PbLaSnF7 [Cm, #8] was studied in r2SCAN meta-GGA, where its magnetization M equals 0.00 μB per atom.
Li5NpO6 [C2/m] was studied in r2SCAN+rVV10, where its magnetization M equals 0.00 μB per atom.
CsTl2F3 [P21/m, #11] was studied in r2SCAN+rVV10, where its magnetization M equals 0.00 μB per atom.
lead orthoarsenate (Pb3(AsO4)2) [R-3m, #166] was studied in r2SCAN meta-GGA, where its magnetization M equals 0.00 μB per atom.
ThAuGe [P63/mmc, #194] was studied in r2SCAN+rVV10, where its magnetization M equals 0.00 μB per atom.
Within r2SCAN meta-GGA, YTaC2 [P4/nmm, #129] is found to have a magnetization M of 0.00 μB per atom.
Within r2SCAN+rVV10, PbHfO4 [P2/c, #13] is found to have a magnetization M of 0.00 μB per atom.
YBiCl6 [Fdd2] was studied in r2SCAN+rVV10, where its magnetization M equals 0.00 μB per atom.